| formula | system | theory | remark | result |
|---|---|---|---|---|
| amorphous RuO₂ film on Ru(0001) bearing 3.8 OH/nm² (model of the native oxide on Ru) | tricarbonyl(1,3-cyclohexadiene)ruthenium adsorbed, 1.57 nm² supercell, gas pressure 10 Pa | transition-state theory on r²SCAN+rVV10 | not checked against measurements; a lower, reacted state exists; one patch of a glass that a learned potential made | lg θ_eq for molecular adsorption at 250 °C, with no reactions considered -4.6 |
| bare (100) face of TiN | reaction RuCpEt(CO)2 → Ru(C5H5)(CO)2* + Et* (RuCpEt(CO)2 = dicarbonyl(cyclopentadienyl)(ethyl)ruthenium) at a full inhibitor layer of acetic acid (bound by AcOH → C2H3O2* + ½ H2; 5.6 per nm²), less one molecule per cell,, slab cell with a surface area of 1.78 nm² | r²SCAN+rVV10 | not checked against measurements | transition-state energy relative to the separated reactants 0.47 eV; transition-state energy relative to the adsorbed state 1.71 eV; shift of the transition-state energy by the inhibitor, inhibited less uninhibited surface, each at its best site 0.80 eV; reaction energy with the products still adsorbed, referenced to the separated reactants -0.46 eV |
| bare (110) face of NiAl | reaction Ru(EtCp)2 → C14H17Ru* + H* (by C-H scission; Ru(EtCp)2 = bis(ethylcyclopentadienyl)ruthenium) at a full inhibitor layer of butanethiol (bound by BuSH → C4H9S* + ½ H2; 6.5 per nm²), less one molecule per cell,, 0.92 nm² supercell, gas pressure 10 Pa | transition-state theory on rev-vdW-DF2//r²SCAN+rVV10 | not checked against measurements; a higher saddle may lie on the way; a lower path may exist; the reference layer relaxed to a lower form; with estimated vibrations | Arrhenius activation energy of the reaction from the adsorbed state at 250 °C 3.88 eV; decadic logarithm of the rate coefficient in s⁻¹ for reaction out of the adsorbed state at 250 °C -23.4; log10 of the rate constant of the reverse reaction in s⁻¹ at 250 °C 3.9; log10 of the reaction probability per impingement at T = 250 °C -35.9 |
| amorphous InGaZnO₄ with 6.9 OH/nm² | reaction O-H* + Hf(OtBu)4 → O-Hf(OtBu)3* + tBuOH (Hf(OtBu)4 = tetrakis(tert-butoxo)hafnium), 2.33 nm² supercell, gas pressure 10 Pa | transition-state theory on ωB97M-V//r²SCAN+rVV10 | r2SCAN+rVV10 missed its lab check on sticking probabilities; includes a rearrangement of the surface; one patch of a glass that a learned potential made; the adsorbed molecule has a nearly broken bond; the slab has a lower form | common logarithm of the net per-site reaction rate in s⁻¹ at 150 °C, competition from other reactions ignored 4.1; common logarithm of the net per-site reaction rate in s⁻¹ at 250 °C, competition from other reactions ignored 4.0; common logarithm of the net per-site reaction rate in s⁻¹ at 350 °C, competition from other reactions ignored 4.0; common logarithm of the net per-site reaction rate in s⁻¹ at 450 °C, competition from other reactions ignored 4.0 |
| OH-terminated a-MoO₃ (4.1 OH/nm²) as a model for molybdenum native oxide | reaction Ru(tmm)(CO)3 → Ru(tmm)(CO)2* + CO (Ru(tmm)(CO)3 = tricarbonyl(trimethylenemethane)ruthenium) at a full inhibitor layer of ethanol (bound by EtOH + OH* → C2H5O* + H2O; 3.4 per nm²), less one molecule per cell,, slab cell with a surface area of 1.46 nm² | optB88-vdW//r²SCAN+rVV10 | not checked against measurements; one patch of a glass that a learned potential made | reaction energy with the products still adsorbed, referenced to the separated reactants 0.29 eV; net reaction energy with reactants and products at infinite separation 0.44 eV |
| clean (110) surface of tungsten | reaction HfI4 → HfI4* (between the inhibitors) at a full inhibitor layer of bis(dimethylamino)dimethylsilane (bound by SiMe2(NMe2)2 → SiC4H12N* + C2H6N*; 1.3 per nm²), 1.48 nm² supercell, gas pressure 10 Pa | transition-state theory on optB88-vdW//r²SCAN+rVV10 | not checked against measurements; from a constrained structure, not a true saddle; the inhibitors move aside, over an unknown barrier; the top may be a constrained point on the way into the layer; with estimated vibrations | common logarithm of the net per-site reaction rate in s⁻¹ at 250 °C, competition from other reactions ignored -10.1; common logarithm of the net per-site reaction rate in s⁻¹ at 350 °C, competition from other reactions ignored -8.7 |
| clean (0001) surface of ruthenium | reaction C2H5S* → C2H4 + SH* at a full inhibitor layer of diethyl sulfide (bound by Et2S → C2H5S* + C2H5*; 2.5 per nm²), slab cell with a surface area of 1.57 nm² | rev-vdW-DF2//r²SCAN+rVV10 | r2SCAN+rVV10 missed its lab check on layers' densities and losses; the reference surface relaxed to a lower form | E_a 1.41 eV; ΔE_r (products adsorbed on the surface) 1.21 eV; ΔE_r (gaseous product desorbed) 1.45 eV; energy of desorption of the volatile product 0.24 eV |
| amorphous SiO₂ with 4.1 OH/nm² | tricarbonyl(trimethylenemethane)ruthenium adsorbed on a full inhibitor layer of benzoic acid (bound by PhCOOH + OH* → C7H5O2* + H2O; 3.4 per nm²), slab cell with a surface area of 1.45 nm² | optB88-vdW//r²SCAN+rVV10 | not checked against measurements; one patch of a glass that a learned potential made; the slab has a lower form | non-dissociative adsorption energy (negative if bound) -0.79 eV |
| hydroxylated wurtzite ZnO(0001) (5.6 bridging OH/nm²) | reaction O-H* + HfCl4 → O-HfCl3* + HCl at a full inhibitor layer of (dimethylamino)trimethylsilane (bound by SiMe3(NMe2) + H* → SiC3H9* + C2H7N; 2.8 per nm²), less one molecule per cell,, slab cell with a surface area of 1.44 nm² | r²SCAN+rVV10 | not checked against measurements; from a constrained structure, not a true saddle; the polar slab has an unscreened field; the products lie above the transition state | transition-state energy relative to the separated reactants -2.75 eV; shift of the transition-state energy by the inhibitor, inhibited less uninhibited surface, each at its best site 0.12 eV |
| amorphous Al₂O₃ with 7.2 OH/nm² | reaction O-[C4H12NSi]* + WCl5 → O-WCl4* + [C4H12NSi]Cl at a full inhibitor layer of bis(dimethylamino)dimethylsilane (bound by SiMe2(NMe2)2 + H* → SiC4H12N* + C2H7N; 1.8 per nm²), 1.11 nm² supercell, gas pressure 10 Pa | transition-state theory on rev-vdW-DF2//r²SCAN+rVV10 | not checked against measurements; from a constrained structure, not a true saddle; one patch of a glass that a learned potential made; the slab has a lower form; the true top may be higher; with estimated vibrations | log10 of the rate constant of the reverse reaction in s⁻¹ at 400 °C 7.8; log10 of the reaction probability per impingement at T = 400 °C -3.4 |
| 4H-SiC(0001):H (one Si–H bond per topmost Si) | reaction Si-H* + Mo(PhEt)2 → Si-Mo(PhEt)(PhEt·H)* (Mo(PhEt)2 = bis(ethylbenzene)molybdenum), slab cell with a surface area of 0.98 nm² | HSE06-D3(BJ)//r²SCAN+rVV10 | r2SCAN+rVV10 missed its lab check on barriers; a higher saddle may lie on the way; a lower path may exist; a structure isn't fully relaxed; crowded by its periodic images; on the hexagonally stacked one of this polytype's two terraces; other bonds change too | transition-state energy relative to the separated reactants 2.05 eV |
| clean (110) surface of copper | MoO2Cl2 adsorbed on a full inhibitor layer of aniline (bound by aniline → C6H6N* + ½ H2; 3.7 per nm²), less one molecule per cell,, slab cell with a surface area of 1.08 nm² | transition-state theory on optB88-vdW//r²SCAN+rVV10 | not checked against measurements; with estimated vibrations | molecular desorption activation energy from the local Arrhenius slope at 400 °C 2.15 eV; log10 of the molecular desorption rate constant in s⁻¹ at 250 °C -3.6; log10 of the molecular desorption rate constant in s⁻¹ at 400 °C 1.1; log10 of the molecular desorption rate constant in s⁻¹ at 550 °C 4.0 |